Simulation summary

## Sr3ZrTi2O9 (space group P4/mmm, No. 123)
PBE0 results
computed smallest valence-to-conduction band gap at the same k-point: 4.322 eV

## HfSi2O6 (space group C222, No. 21)
DFT-PBE results
computed smallest valence-to-conduction band gap at the same k-point: 5.186 eV

## SrPbZr2O6 (space group I-42m)
DFT-PBEsol results
computed smallest valence-to-conduction band gap at the same k-point: 3.378 eV

## double perovskite cesium sodium yttrium fluoride
DFT-PBEsol results
computed smallest valence-to-conduction band gap at the same k-point: 6.730 eV

## Pb3Ti2SnO9 (space group P4mm, No. 99), (001) biaxial strain, ε = -1.5%
DFT-HSE06 results
computed smallest valence-to-conduction band gap at the same k-point: 3.766 eV

## CuAu-ordered GaAlN2 (space group P-4m2, No. 115), shear strain of +4.5% between the [110] and [001] directions
DFT-PBE results
computed smallest valence-to-conduction band gap at the same k-point: 2.734 eV

## PZT 50/50 (space group P4mm, No. 99)
PBE0 results
computed smallest valence-to-conduction band gap at the same k-point: 4.103 eV

## HfSiGeO6 (space group P2, No. 3)
HSE06@PBE results
computed smallest valence-to-conduction band gap at the same k-point: 6.250 eV

## WMoO6 (space group Imma, No. 74), 6 GPa
DFT-PBEsol results
remark: doubtful: the gap is so narrow that the bands may be crossed or inverted
computed smallest valence-to-conduction band gap at the same k-point: 0.144 eV

## CdZnAl4O8 (space group F-43m)
MS2 results
computed smallest valence-to-conduction band gap at the same k-point: 3.424 eV

## cubic CaZrO3 (space group Pm-3m), started as Pm-3m
vdW-DF-cx results
computed smallest valence-to-conduction band gap at the same k-point: 3.571 eV

## YBiAl2O6 (space group R32, No. 155)
DFT-HSE06 results
computed smallest valence-to-conduction band gap at the same k-point: 3.734 eV